DFT results

VRhSb (space group F4̄3m), at 7.5 GPa / TM / N(E) within ~0.2 eV of E_F: 0.778 states/eV per atom / average electron speed at the Fermi level: 1.841 10⁵ m/s / electron spin polarization in an energy window around E_F: 99.87 % / maximum atom-resolved spin moment: 1.075 μB
Y3N2 (space group R-3m) / r²SCAN+D3(BJ) / mean atomic volume: 18 A^3/atom